Calculations on Mn2IBr2F (space group P3m1) with r2SCAN + SOC yield an orbital moments (spins along c, I) of 0.011 μB and an orbital moments (spins along [1 −1 0], I) of 0.008 μB. With r2SCAN, we obtain for the 197Au nuclear gamma resonance (NGR) spectrum of AuNaCs (space group I4/mmm) a quadrupole splitting (Au) of -0.35 mm/s, a field gradient Vzz (Au) of -3.33 ×10²¹ V/m² and a field gradient's asymmetry (Au) of 0.00. Calculations on MnVP2O8F2 (space group P-1) with r2SCAN+U yield a rms displacement along one axis at 298 K (Mn) of 0.076 Å, a rms displacement along one axis at 298 K (V) of 0.074 Å, a rms displacement along one axis at 298 K (P) of 0.072 Å, a rms displacement along one axis at 298 K (O) of 0.095 Å and a rms displacement along one axis at 298 K (F) of 0.103 Å. Calculations on MnZnBi2O6 (space group P4mm) with r2SCAN + SOC yield a magnetic anisotropy constant of 0.085 MJ/m³ and a magnetic anisotropy energy of 0.068 meV per magnetic atom. With r2SCAN+rVV10, we obtain for Ag2CaF6 (space group P-1) an electron density of states mass of 21 m_e, an effective density of conduction states at 300 K of 2.3e+21 per cm³, a distance to the next conduction band of its spin of 0.00 eV, a hole mass of 7.0 m_e, a hole density of states mass of 11 m_e and an effective density of valence states at 300 K of 9e+20 per cm³. Calculations on Mn5NaS8 (space group P1) with r2SCAN yield a hole mass (at 6° from a) of 0.96 m_e, a hole mass (at 11° from [01−1]) of 6.5 m_e and a hole mass (at 15° from [011]) of 8.8 m_e. With r2SCAN, we obtain for ordered Mg0.25Cd0.5Zn0.25O (space group Imma) a hole polaron mass of 1.9 m_e. With r2SCAN+U+rVV10, we obtain for Fe2Ag2Cl7 (space group P21) a magnetisation of 0.044 T. Calculations on Rb6ReP4 (space group P63mc) with r2SCAN+rVV10 yield a net magnetic moment of 0.00 μB/atom. Calculations on Sn2CaRb2S4 (space group C2/m) with r2SCAN+rVV10 shifted to the HSE06 gap yield an onset of direct absorption at 10 per μm of 2.31 eV. With HSE06 + SOC, we obtain for n-type carriers in ordered PbZr0.8Ti0.2O3 (space group Cm) a highest power factor over relaxation time (300 K) of 7.3 ×10¹⁰ W/(m K² s), a highest power factor over relaxation time (600 K) of 15 ×10¹⁰ W/(m K² s) and a highest power factor over relaxation time (900 K) of 23 ×10¹⁰ W/(m K² s). Calculations on La2PtZn (space group P21/m) with r2SCAN yield a field gradient Vzz (Pt) of 26.0 ×10²¹ V/m² and a field gradient's asymmetry (Pt) of 0.02.